1. ZnCd3Te4 (P-43m), -3.6% uniaxial strain along [110]: bond-order (force field) min. optical phonon freq. at Γ (imag. as negative) 68.76 cm-1
2. Mg<sub>3</sub>SbBi (P3m1, no. 156), +1.6% equibiaxial strain in (0001): DFT-PBEsol min. optical phonon freq. at Γ (imag. as negative) 60.87 cm-1
3. lead zirconate (Amm2, no. 38), +3% equibiaxial strain in (100): PET-MAD-S 1.6 (machine-learned potential) min. optical phonon freq. at Γ (imag. as negative) -57.08 cm-1
4. TaNbO<sub>5</sub> (Pmc2<sub>1</sub>, no. 26), +2.4% equibiaxial strain in (010), other strain components zero: DFT-PBEsol min. optical phonon freq. at Γ (imag. as negative) 31.81 cm-1, orientationally averaged electronic relative permittivity ε<sub>r</sub>,∞ 4.155, static refractive index n(0) averaged over directions 2.038
5. CaMg<sub>4</sub>Sc (P-6m2, no. 187): PET-OMat-S (machine-learned potential) min. optical phonon freq. at Γ (imag. as negative) 80.97 cm-1
6. Al2PAs (R3m), on the lattice of Ga2PAs: DFT-PBE min. optical phonon freq. at Γ (imag. as negative) 90.80 cm-1, orientationally averaged electronic relative permittivity ε<sub>r</sub>,∞ 8.809, static refractive index n(0) averaged over directions 2.968, Δn (n<sub>e</sub> − n<sub>o</sub>) -0.002
7. orthorhombic indium monosulfide (Pnnm, no. 58): SevenNet-0 (machine-learned potential) (remark: doubtful: it relaxed to a cell whose proportions differ from the given one's by over 8%) min. optical phonon freq. at Γ (imag. as negative) 28.19 cm-1
8. TiSnS<sub>4</sub>, 2D sheet, in-plane strain: +3%, biaxial: MACE-MPA-0 (machine-learned potential) min. optical phonon freq. at Γ (imag. as negative) -148.4 cm-1